Calculated properties

We ran r2SCAN on Sb substituting for Si at the Σ11 (113)[1-10] symmetric tilt grain boundary in fluorite CoSi2 (substituting for Si 1.4 Å from the boundary plane, one solute atom per 0.94 nm²) (remark: not checked against measurements) and found that its segregation energy from substitutional solution in the CoSi2 bulk (negative when the solute is bound) is -0.61 eV.